First-principles data

Co6CuAu (space group P2/m) by PBEsol -> average volume per atom 11.5 A^3/atom
InB7P6As2 (space group #156) by MACE-MPA-0 (machine-learned potential) -> average volume per atom 13.9 A^3/atom